r2SCAN predicts that HfPd8 (I4/mmm) (+3% uniaxial strain along [001]) has an average Poisson strain of -1.177 %.

r2SCAN+D3(BJ) gives V2MoS8 (Cmm2) (at 1.5 GPa) an electronic density of states near the Fermi level (within about 0.4 eV) of 0.313 states/eV per atom.